First-principles data

We ran PBE on NbCs3Te4 in Cmc2_1 and found that its crystal density is 4.10 g/cc, its energy above the convex hull of competing phases is -43 meV/atom and its crystal binding energy relative to isolated atoms is 3.20 eV per atom.